{"formula": "Zn₃Bi₂S₂Cl₈", "sg": "C2/m", "xc": "HSE06@PBE", "calculated energy gap [eV]": 3.7}